{"compound": "hexagonal Mo1 S8 Sn1 W2", "space_group": "P-6m2", "system": "substitutional As impurity at the S site (As_{S}) (site 2 of 4), 1/24 substitution", "method": "PET-OMAD-S+D3(BJ) (machine-learned potential)", "substitution energy [eV]": 1.72}